Simulation summary

Calculations on Ra2CuWO6 (I4/mmm, tetragonal) with r²SCAN+U yield a calculated least direct gap of 1.91 eV and a calculated band gap with spin-orbit coupling of 1.76 eV.
With HSE06, we obtain for Rb4ThMo4O16 (C2/c, monoclinic) a calculated least direct gap of 5.15 eV, a calculated band gap with spin-orbit coupling of 5.15 eV and a calculated least direct gap with spin-orbit coupling of 5.15 eV.
With HSE06, we obtain for HgC4N3H5Cl2 (P21/m, monoclinic) a calculated least direct gap of 3.81 eV, a calculated band gap with spin-orbit coupling of 3.74 eV and a calculated least direct gap with spin-orbit coupling of 3.80 eV.
With HSE06, we obtain for Rb2SnO2 (P212121, orthorhombic) a calculated least direct gap of 3.02 eV, a calculated band gap with spin-orbit coupling of 3.02 eV and a calculated least direct gap with spin-orbit coupling of 3.02 eV.
With r²SCAN+U, we obtain for hexagonal FeInO3 (P63/mmc) a calculated least direct gap of 2.06 eV.
Calculations on Mg2GeBr6 (P-31m, trigonal) with HSE06 yield a calculated least direct gap of 3.98 eV and a calculated band gap with spin-orbit coupling of 3.95 eV.
With r²SCAN+U+rVV10, we obtain for Tl2HgVCl6 (I4/m, tetragonal) a calculated least direct gap of 1.11 eV and a calculated band gap with spin-orbit coupling of 1.03 eV.
With HSE06, we obtain for Cs3Rb2InBr6 (C2/m, monoclinic) a calculated least direct gap of 4.08 eV and a calculated band gap with spin-orbit coupling of 3.87 eV.
With HSE06, we obtain for BaY2CrN4 (Cmcm, orthorhombic) a calculated least direct gap of 0.87 eV.
Calculations on KBiGa2I6 (R3, rhombohedral) with r²SCAN+rVV10 yield a calculated least direct gap of 1.60 eV and a calculated band gap with spin-orbit coupling of 0.66 eV.
With HSE06, we obtain for Rb3ThF7 (Cm, monoclinic) a calculated least direct gap of 8.03 eV, a calculated band gap with spin-orbit coupling of 7.72 eV and a calculated least direct gap with spin-orbit coupling of 7.76 eV.
With HSE06, we obtain for Cu2ZnGeTe2S2 (Fmm2, orthorhombic) a calculated least direct gap of 0.45 eV, a calculated band gap with spin-orbit coupling of 0.41 eV and a calculated least direct gap with spin-orbit coupling of 0.47 eV.
With r²SCAN+U+rVV10, we obtain for CrOF (Pmmn, orthorhombic) a calculated least direct gap of 2.44 eV.
Calculations on Dy(OH)2Br (P21/m) with HSE06 (remark: 4f levels left out) yield a calculated least direct gap of 5.20 eV.
With r²SCAN, we obtain for Ba2RhF8 (C2/m) a calculated least direct gap of 0.49 eV.
Calculations on BiAlS3 (P21/c) with HSE06 yield a calculated least direct gap of 3.05 eV, a calculated band gap with spin-orbit coupling of 2.33 eV and a calculated least direct gap with spin-orbit coupling of 2.46 eV.